Simulation summary

Calculations on the adsorbed product of the step O-H* + (O)2WF4* → (O)3WF3* + HF (earlier: WF6 binds at O-H and loses F as HF, then the grafted group loses F as HF to another O-H) on amorphous SiO2 bearing 4.1 OH groups per square nanometer (adsorbed at a surface density of 0.69 × 10¹⁴ per cm²) with r2SCAN on r2SCAN+rVV10 geometries (remark: one small patch, and a learned potential made the glass; the surface is metastable, as it has a lower form; the product may have lower forms) yield an E_vac(with adsorbate) − E_vac(without adsorbate) of 0.37 eV.